Formula & System & Theory & Remark & Result \\
\hline
a-SiO$_2$ with a surface OH coverage of 4.1 per nm² & reaction O-H* + Ru(C6H6)(chd) → O-Ru(C6H6)(chd·H)* (Ru(C6H6)(chd) = (benzene)(1,3-cyclohexadiene)ruthenium) at a full inhibitor layer of bis(dimethylamino)dimethylsilane (bound by SiMe2(NMe2)2 + H* → SiC4H12N* + C2H7N; 2.1 per nm²), 1.45 nm² supercell, gas pressure 10 Pa & transition-state theory on HSE06-D3(BJ)//r2SCAN+rVV10 & not checked against measurements; one patch of a glass that a learned potential made; the slab has a lower form; with estimated vibrations & activation energy for reaction out of the adsorbed state from the Arrhenius equation at 250 °C 2.30 eV; log10 of the first-order rate constant for reaction of the adsorbed species, in s⁻¹, at 250 °C -9.6; log10 k$_r$ (reverse reaction, k$_r$ in s⁻¹) at 250 °C 7.1; log10 of forward reaction events per site per second at 250 °C, disregarding the reverse reaction -16.9 \\
amorphous Si3N4 with 4.3 NH2 and 4.3 NH per nm² & reaction Ru(chd)(CO)3 → Ru(chd)(CO)2* + CO (Ru(chd)(CO)3 = tricarbonyl(1,3-cyclohexadiene)ruthenium) at a full inhibitor layer of butanal (bound by butanal → C4H8O*; 0.9 per nm²), 1.16 nm² cell, gas at 10 Pa & transition-state theory on HSE06-D3(BJ)//r2SCAN+rVV10 & not checked against measurements; an unconfirmed saddle; its edge-sharing tetrahedra may be unusually reactive; one patch of a glass that a learned potential made; the slab has a lower form; with estimated vibrations & activation energy for reaction out of the adsorbed state from the Arrhenius equation at 250 °C 1.69 eV; log10 of the first-order rate constant for reaction of the adsorbed species, in s⁻¹, at 250 °C -3.2; log10 k$_r$ (reverse reaction, k$_r$ in s⁻¹) at 250 °C 4.1; log10 of the reaction probability per surface collision at 250 °C -13.6 \\